Cu$_9$PdRh$_2$ in P4/mmm, Au$_{Cu}$ center (site 3 of 4), 1 out of 36 by HSE06 hybrid DFT (remark: doubtful: it includes the strain energy of another functional's geometry) => energy of substitution 0.10 eV
Ni$_2$PtFe in I$\bar{4}$m2, (100) surface plane, thickness t = 3.6 Å by EAM (force field) => E$_{surf}$ 2.39 J/m2
V9Se8 in P1, S substituting for Se (site 2 of 8), 1 in 16 by DFT (PBEsol) => density of states within about 0.4 eV of the Fermi energy 0.642 states/eV per atom
Co4PtNi8 in C2/m, (100) surface, 7.8 Å film by HSE06 hybrid DFT => work function 4.10 eV
Zn$_2$MgSrF$_8$ in Cmmm, (100) surface plane, thickness t = 10.1 Å by HSE06 hybrid DFT => average nearest-neighbor distance 2.017 Å, film thickness t from the outermost nuclear positions 9.407 Å, shortest interatomic distance 1.874 Å
In$_3$P$_2$Sb in P3m1, P$_{i}^{0}$ center, 48-atom supercell by rev-vdW-DF2 (remark: doubtful) => total magnetic moment per cell 0.002 Bohr magnetons, largest atomic spin magnetic moment 0.000 Bohr magnetons
SnTi$_2$ZrSe$_8$ in C2/m, Sn$_{Ti}^{0}$ center, 36-atom supercell by DFT-LDA => density of states within about 0.4 eV of the Fermi energy 0.309 states/eV per atom
Y$_6$Ge$_3$Se$_2$Te in C2/m, Va$_{Ge}^{0}$ center (site 1 of 2), supercell size: 36 atoms, reference: pure elements by r2SCAN+D3(BJ)-ATM (remark: doubtful: it includes the strain energy of another functional's geometry) => defect formation enthalpy ΔH$_f$ 2.57 eV
PtMn$_2$Cr in P4/mmm, Cu$_{Mn}$ center, 25% Cu doping by DFT-LDA (remark: doubtful) => density of states within about 0.4 eV of the Fermi energy 0.841 states/eV per atom, spin polarisation near the Fermi level -39.69 %, total magnetic moment per cell 2.537 Bohr magnetons, largest atomic spin magnetic moment 2.478 Bohr magnetons
Ni$_3$Pt$_2$Co$_2$ in I4/mmm by PET-OMat-S (machine-learned potential) => lowest zone-centre optic mode frequency (negative when imaginary) 67.23 cm^-1
PdTiTe$_4$ in P$\bar{3}$m1, Pb$_{Ti}$ center, 1 out of 4 by rVV10 => density of states within about 0.4 eV of the Fermi energy 0.507 states/eV per atom
Sn$_2$PtLa in P2$_1$/m, Bi$_{Sn}$ center (site 1 of 3), 1 out of 16 by AM05 (remark: doubtful: it includes the strain energy of another functional's geometry) => energy of substitution 0.50 eV
ordered InSe$_{0.5}$S$_{0.5}$ in Pmn2$_1$ by HISS => computed energy gap 1.85 eV
Co5NiGa6 in Cmmm by r2SCAN meta-GGA (remark: doubtful: it includes the strain energy of another functional's geometry) => heat of formation -0.24 eV/atom
Ag$_6$Au$_8$Pt in R$\bar{3}$, Pt$_{Au}^{0}$ center (next to 5 Ag, 7 Au and 1 Pt), 30-atom supercell by r2SCAN meta-GGA => density of states within about 0.4 eV of the Fermi energy 0.274 states/eV per atom
SnZrHfS$_6$ in R3, nanosheet, number of layers: 2 by HSE06+D3 => cleaving energy 0.23 J/m2